Simulation summary

When monoclinic MoS$_{4}$Te$_{2}$W$_{2}$ (Cm, monoclinic) is calculated with HSE06+D3, the theoretical minimum direct band gap is 1.930 eV.